Calculated properties

When the etch step *MoF3 + *F → MoF4(g) (the Mo is an adatom, and takes F from the terrace) on Mo(110) bearing 0.9 terrace F per nm² (A = 1.12 nm² per surface cell) is calculated with rev-vdW-DF2//r2SCAN+rVV10 (remark: not checked against measurements; its electronic state is in doubt; the open-shell product is less sure; the path was followed in a higher electronic state), the desorption energy of the gaseous product is 3.97 eV.
When Si-Si bond oxidation by H<sub>2</sub>O<sub>2</sub> in water (silicon cluster model Si(OH)<sub>3</sub>-SiH<sub>3</sub>) (without extra explicit H₂O, c(etchant) = 1 mol/L, stepwise oxidation route) is calculated with LC-ωPBE-D3(BJ)/SMD//B3LYP-D4 (remark: this method missed its lab check), the Gibbs energy of the reactant complex relative to the separated reactants (25 °C) is 23.3 kJ/mol, the Gibbs energy of the first transition state relative to the separated reactants (Si-O forms and H transfer, 25 °C) is 126.5 kJ/mol, the Gibbs energy of the intermediate relative to the separated reactants (adduct, 25 °C) is 85.7 kJ/mol, the Gibbs energy of the second transition state relative to the separated reactants (Si-O forms, Si-Si breaks, O-O breaks and H transfer, 25 °C) is 125.2 kJ/mol and the Gibbs energy of the product complex relative to the separated reactants (25 °C) is -525.6 kJ/mol.
We ran LDA on Sr<sub>2</sub>TiO<sub>4</sub> (Ruddlesden-Popper) ((001) film clamped to the lattice of SrMoO3, space group Fmm2, the ideal Ruddlesden-Popper cell's axes a ≤ b) (remark: the same calculation in r2SCAN+rVV10 missed its lab check; functionals disagree on how polar it is; the cell is polar, so this may be a frozen ferroelectric's response; its symmetry isn't settled; r2SCAN+rVV10 missed a lab check of how strain shifts anatase's soft mode) and found that its soft-mode frequency along a is 19 cm-1, its soft-mode frequency along b is 19 cm-1, its soft-mode frequency along c is 224 cm-1, its soft-mode share of the ionic permittivity along a is 0.73, its soft-mode share of the ionic permittivity along b is 0.73 and its soft-mode share of the ionic permittivity along c is 0.31.
When the gas-phase dissociation SiI(NMe2)3 → Si(NMe2)3 + I is calculated with PBE0-D3(BJ)//ωB97X-D3(BJ) (remark: not checked against measurements), the bond dissociation energy at 0 K is 3.55 eV.
When AlMe2Cl adsorbed on bare monoclinic HfO2(-111) (0.76 intact molecules per nm²) is calculated with ωB97M-V//r2SCAN+rVV10 (remark: not checked against measurements), the adsorption energy (against half a free [AlMe2Cl]2 molecule) is -2.31 eV.
When an O atom (neighbours In at 2.10 Å (which has 6 O), In at 2.12 Å (6 O), In at 2.17 Å (6 O), In at 2.21 Å (5 O)) in In<sub>2</sub>O<sub>3</sub> in the amorphous state (pristine structure from quench run 1, 1 eV line broadening, absolute energy scale set by the measured peak of ZnO) is calculated with r2SCAN with a full core hole (remark: such values missed their lab check; a learned potential made the glass), the onset of the O K-edge absorption (where the cross-section reaches 0.25 Mb) is 531.97 eV, the centroid of the O K-edge absorption (over 528 to 548 eV) is 538.35 eV, the peak energy of the O K-edge absorption (1st of 2 peaks) is 533.7 eV and the peak energy of the O K-edge absorption (2nd of 2 peaks) is 539.3 eV.
When gaseous CHCCHCCF2 (10 Pa in 100 Pa of N2) is calculated with unimolecular rate theory on ωB97M(2)//PBE0-D3(BJ) (remark: the same calculation in ωB97M-V missed its lab check on main-group rates; faster routes may be missing), the log10 of an upper bound on the total one-step unimolecular decomposition rate in s⁻¹ (100 °C) is -31.5, the log10 of an upper bound on the total one-step unimolecular decomposition rate in s⁻¹ (200 °C) is -21.2, the log10 of an upper bound on the total one-step unimolecular decomposition rate in s⁻¹ (300 °C) is -14.6, the log10 of an upper bound on the total one-step unimolecular decomposition rate in s⁻¹ (400 °C) is -9.9 and the temperature at which an upper bound on the total one-step unimolecular decomposition rate reaches 0.01 s⁻¹ is 675 °C.
When Si-terminated fluorite CoSi2(100) under a thin melt-quenched Al2O3 layer (overlayer of 49 atoms/nm², configurational average (n = 2), 113 Å² surface supercell) is calculated with r2SCAN + Boltzmann transport (remark: this method missed its lab check on pure metals; a learned potential made the layer; the bare face reconstructs in this cell), the diffuseness 1 - p of electron scattering (share of drift momentum lost, 0 if specular) is 0.675 and the added resistivity times thickness per surface of a thick film is 11.06 μΩ cm nm.
We ran transition-state theory on r2SCAN+rVV10 on the etch step (*Si)2(*SiF)SiF + ClF(g) → (*Si)(*SiF)SiF2 + *SiCl (ClF breaking the Si-Si back bond) on (2×1)-reconstructed Si(100) surface with each dimer atom capped by a single F (1.18 nm² slab model) (remark: this method missed its lab check on barriers; a lower path may exist) and found that its log10 of the rate of crossing the barrier in s⁻¹ (from the gas at 1 Torr, per free site, 25 °C) is 1.1, its log10 of the rate of crossing the barrier in s⁻¹ (from the gas at 1 Torr, per free site, 250 °C) is 1.9, its log10 of the rate of crossing the barrier in s⁻¹ (from the gas at 1 Torr, per free site, 600 °C) is 2.4, its log10 of the rate constant of crossing the barrier in s⁻¹ (from the adsorbed state, 25 °C) is 6.4, its log10 of the rate constant of crossing the barrier in s⁻¹ (from the adsorbed state, 250 °C) is 9.1 and its log10 of the rate constant of crossing the barrier in s⁻¹ (from the adsorbed state, 600 °C) is 10.6.
We ran r²SCAN on interstitial H in amorphous In-Ga-Zn-O with an In:Ga:Zn atomic ratio of 2:1:3 (charge state -1, OH group bound to Zn (2.01 Å) and In (2.24 Å) through O, H···O distance to the next O 1.97 Å) (remark: a learned potential made the glass; this method's wavenumbers just missed their lab check) and found that its harmonic O-H stretch wavenumber is 3507 cm-1, its O-H bond length is 0.977 Å and its Bader charge of H is 0.59 e.
We ran harmonic transition-state theory on r2SCAN+rVV10//rev-vdW-DF2 on CH<sub>2</sub>_ads → CH_ads + H_ads on silicon-terminated tetragonal MoSi<sub>2</sub>(112) (remark: the same calculation in rev-vdW-DF2 missed its lab check on barriers) and found that its log10 of the forward rate constant in s⁻¹ (200 °C) is 5.5, its log10 of the forward rate constant in s⁻¹ (300 °C) is 6.9 and its log10 of the forward rate constant in s⁻¹ (400 °C) is 7.8.
We ran r²SCAN on an O atom (neighbours Ga at 1.86 Å (which has 4 O), Ga at 1.93 Å (5 O), Ga at 1.99 Å (4 O); 2.18 Å from the defect) at an O vacancy holding one H (charge -1; as H on metal; the missing O was bonded to 3 Ga; nearest metals Ga at 1.9 Å, Ga at 1.9 Å, Ga at 2.3 Å, Zn at 3.2 Å and Ga at 3.3 Å) in amorphous Ga-Zn oxide (Ga:Zn = 2:1) (remark: not checked against measurements; a learned potential made the glass; metals trap two of the electrons, and in HSE06 such forms are almost never as stable as charge +1; without the cell's charged background, about 0.2 eV higher per unit of positive charge; with the core hole its sign may differ) and found that its initial-state O 1s binding-energy shift (relative to its element's mean in the defect-free film) is 0.70 eV and its initial-state O 1s binding-energy shift (relative to the same atom without the defect) is 0.83 eV.
When an O atom (bonded to 1 In, 1 Ga and 1 Zn; 2.58 Å from the defect) at an O vacancy holding one H (charge +1; as H on metal; the missing O was bonded to 3 In and 1 Ga; nearest metals In at 2.0 Å, In at 2.2 Å, In at 2.3 Å, Ga at 2.8 Å and Zn at 3.2 Å) in amorphous In-Ga-Zn oxide (In:Ga:Zn = 3:1:2) is calculated with HSE06 on r2SCAN geometries (remark: such values missed their lab check; a learned potential made the glass), the quadrupole coupling C_Q of ¹⁷O is 4.75 MHz.
We ran RPBE on an interstitial O atom (O<sub>i</sub>) in cubic niobium (Nb) [Im-3m, No. 229] (remark: not checked against measurements) and found that its formation energy relative to that of O's most stable site is 0.00 eV.
When a neutral K atom interacting with a neutral Bi atom in vacuum (lowest-energy state found, separate α and β spatial orbitals) is calculated with scalar-relativistic CCSD(T) (remark: unlike r2SCAN's), the net number of unpaired spins (0.9 Å apart) is 0.00.
We ran binary-encounter-Bethe (BEB) theory on Hartree-Fock orbitals with an ωB97M-V threshold on gaseous AlCl(OEt) (name: chloro(ethoxo)aluminium) (remark: not checked against measurements) and found that its total electron-impact ionization cross section at 10 eV is 0.251 Å², its total electron-impact ionization cross section at 12 eV is 0.545 Å², its total electron-impact ionization cross section at 15 eV is 1.75 Å², its total electron-impact ionization cross section at 20 eV is 4.58 Å², its total electron-impact ionization cross section at 30 eV is 8.59 Å² and its total electron-impact ionization cross section at 50 eV is 11.9 Å².